DFT results

V_O in low-density a-InGaZnO4 (5.53 g/cm³), mean value over the sites by HISS + transition-state theory with r2SCAN prefactors (remark: a learned potential made the glass; not checked against measurements; in r2SCAN it would probably ionise first at most sites; a larger cell would probably lower r2SCAN's barrier at most sites) -> log10 vacancy hopping rate [s⁻¹], lowest-E_a jump, charge 0, 100 °C -15.1, log10 vacancy hopping rate [s⁻¹], lowest-E_a jump, charge 0, 250 °C -6.8, log10 vacancy hopping rate [s⁻¹], lowest-E_a jump, charge 0, 400 °C -2.1
V_O in a-In-Zn-O (In:Zn = 2:1), mean value over the sites by HISS + transition-state theory with r2SCAN prefactors (remark: a learned potential made the glass; not checked against measurements) -> log10 vacancy hopping rate [s⁻¹], lowest-E_a jump, charge +2, 100 °C 3.3, log10 vacancy hopping rate [s⁻¹], lowest-E_a jump, charge +2, 250 °C 6.1, log10 vacancy hopping rate [s⁻¹], lowest-E_a jump, charge +2, 400 °C 7.5
V_O in amorphous In-Ga-Zn-O (In:Ga:Zn = 2:1:2 at. ratio), mean value over the sites by HISS + transition-state theory with r2SCAN prefactors (remark: a learned potential made the glass; not checked against measurements) -> log10 vacancy hopping rate [s⁻¹], lowest-E_a jump, charge +2, 100 °C 4.2, log10 vacancy hopping rate [s⁻¹], lowest-E_a jump, charge +2, 250 °C 6.8, log10 vacancy hopping rate [s⁻¹], lowest-E_a jump, charge +2, 400 °C 8.2
H interstitial in amorphous In-Ga-Zn-O (In:Ga:Zn = 2:1:3), mean value over the sites by HISS + transition-state theory with r2SCAN prefactors (remark: a learned potential made the glass; not checked against measurements) -> log10 k_hop(100 °C) in s⁻¹, minimum-E_a H⁺ transfer to a neighbouring O, defect charge +1 5.9, log10 k_hop(250 °C) in s⁻¹, minimum-E_a H⁺ transfer to a neighbouring O, defect charge +1 7.7, log10 k_hop(400 °C) in s⁻¹, minimum-E_a H⁺ transfer to a neighbouring O, defect charge +1 8.9
single H substituting for one O in amorphous In–Ga oxide of composition In:Ga = 1:2, mean value over the sites by HSE06 (relaxed in HSE06) + transition-state theory with r2SCAN prefactors (remark: a learned potential made the glass; not checked against measurements) -> order of magnitude (log10) of the per-second rate of the lowest-barrier hop from H on metal to hydroxyl at 100 °C, charge +1 -2.5, order of magnitude (log10) of the per-second rate of the lowest-barrier hop from H on metal to hydroxyl at 250 °C, charge +1 2.0, order of magnitude (log10) of the per-second rate of the lowest-barrier hop from H on metal to hydroxyl at 400 °C, charge +1 4.6
an O vacancy in amorphous In-Zn oxide (In:Zn = 1:2), mean over sites by DD-PBE0 + transition-state theory with r2SCAN prefactors (remark: a learned potential made the glass; not checked against measurements) -> log10 vacancy hopping rate [s⁻¹], lowest-E_a jump, charge +2, 100 °C 6.7, log10 vacancy hopping rate [s⁻¹], lowest-E_a jump, charge +2, 250 °C 8.6, log10 vacancy hopping rate [s⁻¹], lowest-E_a jump, charge +2, 400 °C 9.6
O vacancy holding two H in amorphous In-Ga-Zn oxide (In:Ga:Zn = 1:3:2), mean value over the sites by HSE06 (relaxed in HSE06) + transition-state theory with r2SCAN prefactors (remark: a learned potential made the glass; not checked against measurements) -> common logarithm of the lowest-barrier rate per second for one of two metal-bound H moving to form a hydroxyl, the other H staying on metal, q = 0, 100 °C -4.8, common logarithm of the lowest-barrier rate per second for one of two metal-bound H moving to form a hydroxyl, the other H staying on metal, q = 0, 250 °C 0.5, common logarithm of the lowest-barrier rate per second for one of two metal-bound H moving to form a hydroxyl, the other H staying on metal, q = 0, 400 °C 3.5
H interstitial in amorphous In-Ga-Zn-O (In:Ga:Zn = 5:1:6), mean value over the sites by HSE06 + transition-state theory with r2SCAN prefactors (remark: a learned potential made the glass; not checked against measurements; in r2SCAN it would probably ionise first at some sites) -> log10 of the hop rate (s⁻¹) for the lowest-barrier H jump between metal atoms, charge state -1, 100 °C 2.5, log10 of the hop rate (s⁻¹) for the lowest-barrier H jump between metal atoms, charge state -1, 250 °C 5.6, log10 of the hop rate (s⁻¹) for the lowest-barrier H jump between metal atoms, charge state -1, 400 °C 7.2